First-principles data

According to r2SCAN+rVV10, an atomically thin sheet of BiSbSeTe2 [C2/m, no. 12] (number of layers: 2) has an E_vac − E_CBM of 4.44 eV.
According to rev-vdW-DF2, an atomically thin sheet of Ge2SSe [P2_1/m, no. 11] (number of layers: 2) has an E_vac − E_CBM of 3.75 eV.
At the rev-vdW-DF2 level, a sheet of GeSb2SeTe3 [R3m] (1 layer) (remark: doubtful) shows an E_vac − E_CBM of 4.47 eV.
According to DFT-PBE, an YZnAsO(100) slab [P4/nmm, no. 129] (thickness t = 7.9 Å) has an E_vac − E_CBM of 2.70 eV.
According to DFT (LDA), an atomically thin sheet of HfSnSe4 [C2/m, no. 12] (1L) has an E_vac − E_CBM of 5.46 eV.
At the HSE06@PBE level, a slab model of the (0001) surface of germanium nitride (Ge3N4) (thickness ≈ 8 Å, P substituted for the outermost N) shows an E_vac − E_CBM of 4.50 eV.
At the rev-vdW-DF2 level, a (001) slab of lanthanum niobate (LaNbO4) [I4_1/a, no. 88] (thickness t = 5.9 Å) shows an E_vac − E_CBM of 2.75 eV.
At the DFT (LDA) level, a rock-salt scandium phosphide(110) slab (thickness t = 3.7 Å) shows an E_vac − E_CBM of 4.27 eV.